Simulation summary

compound, space group, case, theory, result
CoNi2Li, P4/mmm, on the lattice of CoNi2Zn, PBEsol, mean distance to the closest neighbouring atom 2.430 Å; average Li-site bond length (12 nearest neighbors) 2.548 Å
TiMnIr, Imma, on the lattice of ZrMnIr, PBEsol, mean distance to the closest neighbouring atom 2.626 Å; average Ti-site bond length (16 nearest neighbors) 3.015 Å